First-principles data

| compound | space group | functional | calculated band gap Eg [eV] |
|---|---|---|---|
| InGa4As2Sb3 | I-4m2 | HISS | 0.73 |